{"formula": "the fourth transition state in the aqueous cleavage of the Ge-N bond of GeF3-NHGe(OH)3 (a cluster model of the oxidised surface of a nitride of Ge) by H3PO4", "case": "3 further explicit waters, etchant at 1 mol/L, associative path; at this point: H transfer", "xc": "B3LYP-D4/C-PCM", "Ge-N distance (bond to the leaving group) [Å]": 2.036, "magnitude of the imaginary frequency [cm-1]": 518}